Computed values

crystal	space group	case	lab value	functional	remark	formation energy [eV]
Ge1 O4 Si1	Pc, #7	neutral H interstitial, 24-atom supercell, referenced to the pure elements	-	PBE+D3(BJ)	doubtful: it includes the strain energy of another functional's geometry	1.55
Mg1 S3 Se3 Zn5	P3m1, #156	neutral Se vacancy (site 3 of 3), 36-atom supercell, referenced to the pure elements	-	PBE+D3	doubtful: it includes the strain energy of another functional's geometry	3.73
Ge2 O8 Si1 Sn1	P2, #3	neutral Si-on-Ge antisite (site 1 of 2), 24-atom supercell, referenced to the pure elements	-	PBE+D3(BJ)	doubtful: it includes the strain energy of another functional's geometry	-2.89
Mg1 O1	P4₂/mnm, #136	neutral Mg vacancy, Mg-rich case, periodic cell with 32 atoms	-	GGA-PBEsol	-	8.94
W2Mo2S5Se3	P3m1	neutral Mo vacancy (site 2 of 2), 36-atom cell, from the pure elements	-	r2SCAN+D3(BJ)	-	6.08
Al4 Rh1 Ru3	Im3̄m, #229	neutral Al-on-Rh antisite, 32-atom supercell, referenced to the pure elements	-	rSCAN	doubtful	1.09
H2 Mg1 Mo1 O5	P1̄, #2	neutral Mo vacancy, 36-atom supercell, referenced to the pure elements	-	GGA-PBE	-	10.96
Ge5 Si2 Sn1	R3m, #160	neutral Ge vacancy (site 4 of 5), 32-atom supercell, referenced to the pure elements	-	TPSS	doubtful: it includes the strain energy of another functional's geometry	2.46
SnSi4C5	I-4	neutral Si vacancy, 30-atom cell, from the pure elements	-	r²SCAN	doubtful: it includes the strain energy of another functional's geometry	7.94
Al4HfZrC5	R3m	neutral Al vacancy (site 4 of 4), 33-atom cell, from the pure elements	-	GGA-PBE	-	5.52
Cd2 Se1 Te1	P3m1, #156	neutral Se-on-Te antisite, 36-atom supercell, referenced to the pure elements	-	r²SCAN	doubtful: it includes the strain energy of another functional's geometry	-0.33
fcc Ir	Fm3̄m, #225	neutral single vacancy, 27-atom supercell, referenced to the pure elements	Ir (Fm-3m): vacancy formation energy 1.97 eV	r²SCAN	doubtful	2.18
K2CaC2O6	R-3m	neutral K vacancy, 33-atom cell, from the pure elements	-	GGA-PBE	-	3.62
Mo1 Si8 W3	P2/m, #10	neutral W vacancy (site 1 of 2), 24-atom supercell, referenced to the pure elements	-	PET-OMat-S (machine-learned potential)	-	3.58
α-Pt₂Si	-	neutral Pt vacancy, Pt-rich case, periodic cell with 24 atoms	-	GGA-PBE	doubtful: it includes the strain energy of another functional's geometry	1.52
B-type Sc₂O₃	C2/m, #12	neutral O vacancy (site 4 of 5), O-rich case, periodic cell with 30 atoms	-	SevenNet-0 (machine-learned potential)	-	6.72
As1 Bi1 In1 Sb1	R3m, #160	neutral As-on-In antisite, 28-atom supercell, referenced to the pure elements	-	MACE-MPA-0 (machine-learned potential)	-	-0.17
brownmillerite Ba₂In₂O₅	-	neutral O vacancy (site 1 of 3), 36-atom supercell, referenced to the pure elements	-	GGA-PBEsol	-	3.35
Co2PtPdSi4	Pm	neutral Si-on-Pd antisite, 32-atom cell, from the pure elements	-	GGA-PBEsol	-	2.14
Ga1 In1 Sb2	P4̄m2, #115	neutral Sb vacancy (next to 2 Ga and 2 In), 24-atom supercell, referenced to the pure elements	-	RPBE	doubtful: it includes the strain energy of another functional's geometry	1.80
C2 Cr1 Nb1	R3̄m, #166	neutral C vacancy, 28-atom supercell, referenced to the pure elements	-	PET-OMat-S (machine-learned potential)	-	-1.08
WS2	-	neutral S vacancy in a sheet, under +1.2% of biaxial strain in its plane, 36-atom cell, W-rich	-	DFT-LDA	doubtful: it includes the strain energy of another functional's geometry	2.03
Al3 As2 Ga1 Sb2	Amm2, #38	neutral Sb-on-Al antisite (site 2 of 2), 32-atom supercell, referenced to the pure elements	-	WC	doubtful: it includes the strain energy of another functional's geometry	2.03
Mg1 O6 Zn5	P3m1, #156	neutral Zn vacancy (site 3 of 5), 36-atom supercell, referenced to the pure elements	-	GGA-PBE	-	5.36
Co1 Fe6 Pt1	R3̄m, #166	neutral Fe-on-Pt antisite, 32-atom supercell, referenced to the pure elements	-	MACE-MPA-0 (machine-learned potential)	-	0.16
YAl2Ge2	P-3m1	neutral Y vacancy, 30-atom cell, from the pure elements	-	SevenNet-0 (machine-learned potential)	-	2.20
BN	F-43m	neutral N vacancy, 32-atom cell, B-rich	-	SevenNet-0 (machine-learned potential)	-	3.49
RuNiGe4	R-3m	neutral Ru vacancy, 24-atom cell, from the pure elements	-	PET-OMat-S (machine-learned potential)	-	0.95
Al1 As1 Ge1 Se1	P4/mmm, #123	neutral Ge vacancy, 32-atom supercell, referenced to the pure elements	-	GGA-PBE	-	0.00
C4 Nb1 Si3	P3m1, #156	neutral Li interstitial, 32-atom supercell, referenced to the pure elements	-	DFT-LDA	doubtful: it includes the strain energy of another functional's geometry	0.46
rock-salt NaCl	Fm-3m	neutral Li interstitial, 32-atom cell, Na-rich	-	AM05	doubtful: it includes the strain energy of another functional's geometry	2.04
Hf1 Nb1 S4	-	neutral S vacancy (next to 2 Hf and 1 Nb) in a sheet, +1% equibiaxial in-plane strain on a 36-atom cell, with the pure elements as reservoirs	-	SevenNet-l3i5 (machine-learned potential)	doubtful	2.51